We ran MACE-MPA-0 (machine-learned potential) on Pb$_2$TiSnO$_6$ (space group I4mm, #107) and found that its lowest optical phonon at the zone centre (negative if imaginary) is -73.71 cm⁻¹.
We ran SevenNet-l3i5 (machine-learned potential) on Al2S3 (space group R-3c) (+3% biaxial strain in the (0001) plane) and found that its lowest optical phonon at the zone centre (negative if imaginary) is 157.7 cm⁻¹.
We ran GGA-PBE on lithium gallium selenide (space group R3m, #160) (shear strain of +1.2% between the [1-100] and [0001] directions) and found that its lowest optical phonon at the zone centre (negative if imaginary) is 52.76 cm⁻¹.
We ran GGA-PBE on Be$_2$GaN$_2$Cl (space group P-6m2, #187) and found that its lowest optical phonon at the zone centre (negative if imaginary) is -214.5 cm⁻¹.
We ran MACE-MPA-0 (machine-learned potential) on Ag$_3$Zn$_3$Ga$_2$ (space group P-6m2, #187) and found that its lowest optical phonon at the zone centre (negative if imaginary) is 49.41 cm⁻¹.
When a two-dimensional crystal of ordered W$_{0.5}$Mo$_{0.5}$Te$_2$ is calculated with GGA-PBEsol, the lowest optical phonon at the zone centre (negative if imaginary) is 73.92 cm⁻¹.
We ran PBEsol+D3(BJ) on wurtzite indium antimonide and found that its lowest optical phonon at the zone centre (negative if imaginary) is 26.77 cm⁻¹.
When D019 Ti$_3$Ga (space group P6$_3$/mmc, #194) (ε_[11-20] = -1.5%, uniaxial) is calculated with r²SCAN, the lowest optical phonon at the zone centre (negative if imaginary) is 141.8 cm⁻¹.
When SnMoS4 (space group P-6m2) is calculated with PET-MAD-S 1.6+D3(BJ) (machine-learned potential), the lowest optical phonon at the zone centre (negative if imaginary) is 37.38 cm⁻¹.
When Na$_2$OsCl$_3$Br$_3$ (space group Fmm2, #42) is calculated with MACE-MPA-0 (machine-learned potential), the lowest optical phonon at the zone centre (negative if imaginary) is -47.35 cm⁻¹.
We ran GGA-PBE on ScGaN2 (space group R3m) and found that its lowest optical phonon at the zone centre (negative if imaginary) is 125.5 cm⁻¹.
We ran PET-OMat-S (machine-learned potential) on Sr$_2$MnVO$_6$ (space group P4/mmm, #123) and found that its lowest optical phonon at the zone centre (negative if imaginary) is -159.2 cm⁻¹.
We ran PET-MAD-S 1.6 (machine-learned potential) on GaIn$_2$Sb$_3$ (space group Cmcm, #63) (remark: doubtful: it relaxed to a cell whose proportions differ from the given one's by over 8%) and found that its lowest optical phonon at the zone centre (negative if imaginary) is -107.0 cm⁻¹.
We ran GGA-PBEsol on PbSi$_3$ (space group P-4m2, #115) and found that its lowest optical phonon at the zone centre (negative if imaginary) is 71.72 cm⁻¹.
When platinum disulfide (space group P-3m1, #164) (+2% (0001) biaxial strain) is calculated with PBE+D3(BJ), the lowest optical phonon at the zone centre (negative if imaginary) is 284.2 cm⁻¹.
We ran PET-OMat-S (machine-learned potential) on Ga$_2$Cu (space group P4/mmm, #123) (using the Al$_2$Cu cell parameters) and found that its lowest optical phonon at the zone centre (negative if imaginary) is 25.08 cm⁻¹.
We ran r²SCAN on ordered AlAs$_{0.5}$Sb$_{0.5}$ (space group Pmn2$_1$, #31) and found that its lowest optical phonon at the zone centre (negative if imaginary) is 66.27 cm⁻¹.
When TiNiAl$_2$ (space group I4/mmm, #139) (ε_[001] = +3%, uniaxial) is calculated with GGA-PBE, the lowest optical phonon at the zone centre (negative if imaginary) is 140.0 cm⁻¹.
We ran PET-OMat-S (machine-learned potential) on ordered Hf$_{0.25}$Zr$_{0.75}$O$_2$ (space group Pmm2, #25) (+3% (010) biaxial strain) and found that its lowest optical phonon at the zone centre (negative if imaginary) is -85.37 cm⁻¹.
When YGa$_2$N$_3$ (space group P-3m1, #164) is calculated with GGA-PBE, the lowest optical phonon at the zone centre (negative if imaginary) is -163.9 cm⁻¹, the mean electronic relative permittivity is 9.870 and the long-wavelength refractive index (mean over directions) is 3.142.
We ran EAM (force field) on D03 Cu$_3$Al and found that its lowest optical phonon at the zone centre (negative if imaginary) is 160.9 cm⁻¹.
When ZrNbN$_2$ (space group P-6, #174) is calculated with SevenNet-l3i5 (machine-learned potential), the lowest optical phonon at the zone centre (negative if imaginary) is 136.3 cm⁻¹.
We ran MACE-MPA-0+D3(BJ) (machine-learned potential) on MgCd$_2$BeTe$_4$ (space group Cm, #8) and found that its lowest optical phonon at the zone centre (negative if imaginary) is 24.22 cm⁻¹.
When Ti2N2O (space group I4/mmm) is calculated with SevenNet-l3i5 (machine-learned potential), the lowest optical phonon at the zone centre (negative if imaginary) is 173.3 cm⁻¹.